Calculated properties

Calculations on antipolar orthorhombic (Pbca) Hf₀.₅Zr₀.₅O₂ co-doped with 9.38 cat.% Al and 9.38 cat.% P (stress-free, Hf₁₃Zr₁₃Al₃P₃O₆₄ SQS supercell, one configuration) with r2SCAN+rVV10 yield an effective coordination number of aluminum of 4.7, a mean bond distance of Al to its bonded neighbours of 1.884 angstrom, an effective coordination number of hafnium of 6.5, a mean bond distance of Hf to its bonded neighbours of 2.120 angstrom, an effective coordination number of zirconium of 6.3 and a mean bond distance of Zr to its bonded neighbours of 2.131 angstrom.
Calculations on wurtzite AlN with Gd on 8.33% of the cation sites ((0001) film at -3% biaxial strain, one quasi-random Al44Gd4N48 cell) with r2SCAN+rVV10 yield an effective coordination number of aluminum of 4.0, a mean bond distance of Al to its bonded neighbours of 1.874 angstrom, an effective coordination number of gadolinium of 4.0, a mean bond distance of Gd to its bonded neighbours of 2.187 angstrom, an effective coordination number of nitrogen of 3.8 and a mean bond distance of N to its bonded neighbours of 1.880 angstrom.
With r2SCAN+rVV10, we obtain for wurtzite AlN with In on 8.33% of the cation sites ((0001) film at -2% biaxial strain, one quasi-random Al44In4N48 cell) an effective coordination number of aluminum of 4.0, a mean bond distance of Al to its bonded neighbours of 1.876 angstrom, an effective coordination number of indium of 4.0, a mean bond distance of In to its bonded neighbours of 2.086 angstrom, an effective coordination number of nitrogen of 3.9 and a mean bond distance of N to its bonded neighbours of 1.884 angstrom.
Calculations on wurtzite AlN with 33.3% Lu on the cation sublattice ((0001) film, ε_xx = ε_yy = +3%, single SQS cell (Al₃₂Lu₁₆N₄₈)) with r2SCAN+rVV10 yield an effective coordination number of aluminum of 3.9, a mean bond distance of Al to its bonded neighbours of 1.938 angstrom, an effective coordination number of lutetium of 4.2, a mean bond distance of Lu to its bonded neighbours of 2.201 angstrom, an effective coordination number of nitrogen of 3.6 and a mean bond distance of N to its bonded neighbours of 1.988 angstrom.
With r2SCAN+rVV10, we obtain for zb-Al₀.₆₇Sc₀.₃₃N:Lu with Lu on 8.33% of cation sites (stress-free, Al₂₈Sc₁₆Lu₄N₄₈ SQS supercell, one configuration) an effective coordination number of aluminum of 4.0, a mean bond distance of Al to its bonded neighbours of 1.919 angstrom, an effective coordination number of scandium of 4.0, a mean bond distance of Sc to its bonded neighbours of 2.079 angstrom, an effective coordination number of lutetium of 4.0 and a mean bond distance of Lu to its bonded neighbours of 2.150 angstrom.
Calculations on AlN with 16.7% cation-site In doping in the layered-hexagonal (h-BN-type) phase, layers held planar (wz (0001) in-plane lattice, ε_∥ = +1%, 1 SQS, Al₄₀In₈N₄₈) with r2SCAN+rVV10 yield an effective coordination number of aluminum of 3.4, a mean bond distance of Al to its bonded neighbours of 1.840 angstrom, an effective coordination number of indium of 4.0, a mean bond distance of In to its bonded neighbours of 2.071 angstrom, an effective coordination number of nitrogen of 3.3 and a mean bond distance of N to its bonded neighbours of 1.860 angstrom.
Calculations on Al:HfO₂ in the non-polar Pbcn phase, with Al on 6.25% of cation sites and compensating V_O on 1.56% of O sites (in-plane lattice fixed to the polar phase's (001) plane at -1% biaxial strain, most stable orientation of this phase, one Hf₃₀Al₂O₆₃ special quasirandom structure) with r2SCAN+rVV10 yield an effective coordination number of aluminum of 5.4, a mean bond distance of Al to its bonded neighbours of 1.911 angstrom, an effective coordination number of hafnium of 5.8, a mean bond distance of Hf to its bonded neighbours of 2.080 angstrom, an effective coordination number of oxygen of 2.9 and a mean bond distance of O to its bonded neighbours of 2.068 angstrom.
Calculations on wurtzite AlN alloyed with B and Y at 12.5% and 12.5% of the cation sites, respectively (stress-free, Al₃₆B₆Y₆N₄₈ SQS supercell, one configuration) with r2SCAN+rVV10 yield an effective coordination number of aluminum of 3.9, a mean bond distance of Al to its bonded neighbours of 1.897 angstrom, an effective coordination number of yttrium of 4.0, a mean bond distance of Y to its bonded neighbours of 2.200 angstrom, an effective coordination number of boron of 3.1 and a mean bond distance of B to its bonded neighbours of 1.530 angstrom.
With r2SCAN+rVV10, we obtain for AlN with 4.17% cation-site B doping in the layered-hexagonal (h-BN-type) phase, layers held planar (wz (0001) in-plane lattice, ε_∥ = -2%, 1 SQS, Al₄₆B₂N₄₈) an effective coordination number of aluminum of 3.3, a mean bond distance of Al to its bonded neighbours of 1.774 angstrom, an effective coordination number of boron of 3.0, a mean bond distance of B to its bonded neighbours of 1.462 angstrom, an effective coordination number of nitrogen of 3.1 and a mean bond distance of N to its bonded neighbours of 1.744 angstrom.
Calculations on monoclinic Hf₀.₅Zr₀.₅O₂, space group P21/c, doped with aluminum (6.25% of cation sites) and containing 1.56% compensating oxygen vacancies (in-plane lattice fixed to the polar phase's (111) plane at -2% biaxial strain, most stable orientation of this phase, one Hf₁₅Zr₁₅Al₂O₆₃ special quasirandom structure) with r2SCAN+rVV10 (remark: the monoclinic phase is strongly distorted) yield an effective coordination number of aluminum of 4.9, a mean bond distance of Al to its bonded neighbours of 1.891 angstrom, an effective coordination number of hafnium of 6.3, a mean bond distance of Hf to its bonded neighbours of 2.108 angstrom, an effective coordination number of zirconium of 6.2 and a mean bond distance of Zr to its bonded neighbours of 2.114 angstrom.
Calculations on wurtzite AlN with 41.7% Y on the cation sublattice (stress-free, Al₂₈Y₂₀N₄₈ SQS supercell, one configuration) with r2SCAN+rVV10 yield an effective coordination number of aluminum of 3.9, a mean bond distance of Al to its bonded neighbours of 1.929 angstrom, an effective coordination number of yttrium of 4.0, a mean bond distance of Y to its bonded neighbours of 2.234 angstrom, an effective coordination number of nitrogen of 3.4 and a mean bond distance of N to its bonded neighbours of 1.995 angstrom.
With r2SCAN+rVV10, we obtain for tetragonal (P42/nmc) HfO₂ co-doped with 6.25 at.% Al and 6.25 at.% Nb (cation basis) (stress-free, Hf₂₈Al₂Nb₂O₆₄ SQS supercell, one configuration) (remark: the tetragonal cell is distorted, and is tetragonal only on average) an effective coordination number of aluminum of 4.0, a mean bond distance of Al to its bonded neighbours of 1.800 angstrom, an effective coordination number of hafnium of 6.3, a mean bond distance of Hf to its bonded neighbours of 2.114 angstrom, an effective coordination number of niobium of 6.0 and a mean bond distance of Nb to its bonded neighbours of 2.019 angstrom.
With r2SCAN+rVV10, we obtain for AlN with 25% cation-site Sc doping in the layered-hexagonal (h-BN-type) phase, layers held planar (wz (0001) in-plane lattice, ε_∥ = -1%, 1 SQS, Al₃₆Sc₁₂N₄₈) an effective coordination number of aluminum of 3.4, a mean bond distance of Al to its bonded neighbours of 1.820 angstrom, an effective coordination number of scandium of 4.2, a mean bond distance of Sc to its bonded neighbours of 2.019 angstrom, an effective coordination number of nitrogen of 3.4 and a mean bond distance of N to its bonded neighbours of 1.856 angstrom.
With r2SCAN+rVV10, we obtain for Al–Sc co-doped polar o-phase ZrO₂ (Pca2_1) with Al on 6.25% and Sc on 6.25% of cation sites, compensated by vacancies on 3.12% of O sites (stress-free, Zr₂₈Al₂Sc₂O₆₂ SQS supercell, one configuration) (remark: a more distorted form of the stress-free polar phase is lower) an effective coordination number of aluminum of 4.8, a mean bond distance of Al to its bonded neighbours of 1.882 angstrom, an effective coordination number of zirconium of 6.4, a mean bond distance of Zr to its bonded neighbours of 2.133 angstrom, an effective coordination number of scandium of 6.5 and a mean bond distance of Sc to its bonded neighbours of 2.137 angstrom.
Calculations on wurtzite AlN alloyed with Be and Ti at 8.33% and 8.33% of the cation sites, respectively (stress-free, Al₄₀Be₄Ti₄N₄₈ SQS supercell, one configuration) with r2SCAN+rVV10 yield an effective coordination number of aluminum of 4.0, a mean bond distance of Al to its bonded neighbours of 1.886 angstrom, an effective coordination number of beryllium of 3.9, a mean bond distance of Be to its bonded neighbours of 1.827 angstrom, an effective coordination number of titanium of 4.0 and a mean bond distance of Ti to its bonded neighbours of 1.913 angstrom.
Calculations on rock salt AlN with Zn on 25% of the cation sites and V on 12.5% of the cation sites (stress-free, one quasi-random Al30Zn12V6N48 cell) with r2SCAN+rVV10 yield an effective coordination number of aluminum of 5.8, a mean bond distance of Al to its bonded neighbours of 2.031 angstrom, an effective coordination number of vanadium of 4.4, a mean bond distance of V to its bonded neighbours of 1.912 angstrom, an effective coordination number of zinc of 5.8 and a mean bond distance of Zn to its bonded neighbours of 2.134 angstrom.